1. C28H32ZnO9 [C2, monoclinic]: HSE06+D3 calculated energy gap 3.77 eV
2. Co3FeNi4 [Cm]: HSE calculated energy gap 0.00 eV